L21 Co2MnGa (uniaxially strained by -1.6% along [110]) was studied in GGA-PBEsol, where its net moment equals 1.02 μB per atom. In experiments on unstrained Co2MnGa (L21, Fm-3m), the saturation moment per atom is 1.01 μB (spontaneous magnetisation at 4.2 or 5 K).